First-principles data

Task: estimate the PET-OMat-S (machine-learned potential) result for Sn₇Se₆Te (C2/m).
Answer: lowest optical phonon frequency at Γ (imaginary shown as negative) -37.12 cm^-1

Task: estimate the DFT (PBEsol) result for RuPd2Ni3Si3 (Amm2).
Answer: density of states N(E) averaged over approximately EF ± 0.2 eV 0.463 states/eV per atom

Q: What does optB88-vdW give for WVS₂Se₂ (P-6m2) (in the unit cell of TaWS₂Se₂)?
A: The net magnetization is 0.12 Bohr magnetons per atom.

Task: estimate the DFT (PBEsol) result for Ni5Ga3 (Cmmm) (+2% uniaxial strain along [001], other dimensions held).
Answer: mean nearest-neighbour (NN) spacing 2.446 Å, shortest Ni–neighbor distance in the first coordination shell 2.397 Å and largest Ni–ligand distance in the first coordination shell 2.651 Å